Computed values

Cu1 Ir1 Y2 in P4/mmm; r2SCAN; ΔH_f -0.58 eV/atom
Ba1 Cr1 Ni1 S3 in Cmcm; r2SCAN; ΔH_f -1.28 eV/atom
Al1 Ca8 Ga2 in Immm; r2SCAN; ΔH_f -0.22 eV/atom
Cr1 Nb2 Si2 in P4/mbm; r2SCAN; ΔH_f -0.55 eV/atom
Co2 Ir5 Rh4 in C2/m; r2SCAN; ΔH_f 0.02 eV/atom
Y4PtInGe4 in C2/m; r2SCAN; ΔH_f -0.97 eV/atom
Cu6 Si1 Zn1 in P-6m2; r2SCAN; ΔH_f -0.07 eV/atom
Ga7 Sn1 Sr2 in P-4m2; r2SCAN; ΔH_f -0.42 eV/atom
Cu2 Pd3 W1 in P4/mmm; r2SCAN; ΔH_f -0.06 eV/atom
C18H17N3 in P-1; r2SCAN+rVV10; ΔH_f 0.03 eV/atom
LiMn3Al2O6(OH)6 in C2/m; r2SCAN+U+rVV10; ΔH_f -1.98 eV/atom
Ca2 Ge1 Ir3 in R-3m; r2SCAN; ΔH_f -0.60 eV/atom
CaIn12Sn6 in R-3; r2SCAN; ΔH_f -0.01 eV/atom
In1 Ti1 in Pmma; r2SCAN; ΔH_f -0.22 eV/atom
Au3 Mg4 Rh1 in P4/mmm; r2SCAN; ΔH_f -0.59 eV/atom
Ag1 Sb1 V1 in P4/nmm; r2SCAN; ΔH_f -0.02 eV/atom
Cu1 Pt1 Rh1 Sc1 in F-43m; r2SCAN; ΔH_f -0.70 eV/atom
As1 O5 Pu1 Rb1 in C2/c; r2SCAN; ΔH_f -2.36 eV/atom
In7Ga3 in P-1; r2SCAN; ΔH_f 0.04 eV/atom
La1 Sc2 Y5 in Pbam; r2SCAN; ΔH_f 0.07 eV/atom
Bi2 Cu2 O4 Te2 Th1 in I4/mmm; r2SCAN; ΔH_f -1.56 eV/atom
Ag3 Li1 Np2 S6 in C2/m; r2SCAN; ΔH_f -1.14 eV/atom
Pd6ZnAl in Cmmm; r2SCAN; ΔH_f -0.48 eV/atom
K2 Re3 Se6 in C2/c; r2SCAN; ΔH_f -0.80 eV/atom